## PbSnO3 (C2/m), (100) surface, 12.6 Å film
WC results
remark: doubtful: it includes the strain energy of another functional's geometry
surface energy γ: 0.32 J m-2

## As1 B3 N2(100) (#119), 4.2 Å thick film
r²SCAN results
surface energy γ: 1.01 J m-2

## Ag1 Co3(112̄0) (#187), 6.4 Å thick film
MACE-MPA-0 (machine-learned potential) results
surface energy γ: 1.56 J m-2

## C14 TiZn2 (P63/mmc), (10-10) surface, 13.0 Å film
PET-OMat-S (machine-learned potential) results
surface energy γ: 1.45 J m-2

## In3 La3 Pt2 Rh1(101̄0) (#189), 13.3 Å thick film
HSE06 results
remark: doubtful: it includes the strain energy of another functional's geometry
surface energy γ: 1.13 J m-2

## Co4 Pt3(001) (#139), 12.5 Å thick film
r²SCAN results
surface energy γ: 1.79 J m-2

## lanthanum lutetium oxide (LaLuO₃) (#156), (112̄0)-oriented surface, 7.5 Å thick film
LDA results
remark: doubtful: it includes the strain energy of another functional's geometry
surface energy γ: 1.25 J m-2

## As1 Ba2 Ge1 N1(010) (#11), 6.3 Å thick film
PBEsol results
surface energy γ: 0.49 J m-2

## La1 Rh1 Sn2(100) (#63), 9.0 Å thick film
HSE12s results
remark: doubtful: it includes the strain energy of another functional's geometry
surface energy γ: 1.16 J m-2

## Ge3 Se1 Te2(112̄0) (#156), 4.1 Å thick film
BEEF-vdW results
remark: doubtful: it includes the strain energy of another functional's geometry
surface energy γ: 0.22 J m-2

## Mg3 Pt2 Zr1(110) (#26), 7.4 Å thick film
r²SCAN results
surface energy γ: 1.46 J m-2

## I5 In4 Tl1(100) (#71), 4.8 Å thick film
PBEsol results
surface energy γ: 0.11 J m-2

## Ga1 La1 Pt2(101̄0) (#194), 15.2 Å thick film
vdW-DF-C09 results
remark: doubtful: it includes the strain energy of another functional's geometry
surface energy γ: 2.02 J m-2

## Cr2 Mn1 O8 Ta1(100) (#65), 9.5 Å thick film
r²SCAN results
remark: not the ground state
surface energy γ: 1.12 J m-2

## RuPS (P21/c), (001) surface, 10.8 Å film
r²SCAN results
remark: doubtful: it includes the strain energy of another functional's geometry
surface energy γ: 0.86 J m-2

## Al1 Fe5 Si4(101) (#123), 10.8 Å thick film
PET-OMat-S (machine-learned potential) results
surface energy γ: 2.71 J m-2

## MgBeSe2 (I-42d), (110) surface, 10.0 Å film
r²SCAN results
surface energy γ: 0.52 J m-2

## Au4 Rh1 Sc5(110) (#123), 9.4 Å thick film
HSE12s results
remark: doubtful: it includes the strain energy of another functional's geometry
surface energy γ: 1.23 J m-2

## Ni2 Pt1 Ru1(110) (#123), 11.2 Å thick film
PET-OMat-S (machine-learned potential) results
surface energy γ: 2.33 J m-2

## Cu1 Ir1 S2(112̄0) (#166), 14.3 Å thick film
r²SCAN results
surface energy γ: 1.06 J m-2

## PdAg3 (Pmmn), (100) surface, 4.7 Å film
r2SCAN+SOC results
surface energy γ: 1.06 J m-2

## Al3 Cu1 Ru1(110) (#107), 6.6 Å thick film
PBEsol results
surface energy γ: 1.44 J m-2

## CaMgAu2 (R-3m), (11-20) surface, 11.6 Å film
HSE06 results
remark: doubtful: it includes the strain energy of another functional's geometry
surface energy γ: 0.82 J m-2

## Sr2IrO3 (Immm), (100) surface, 3.6 Å film
r2SCAN+D3(BJ) results
surface energy γ: 1.20 J m-2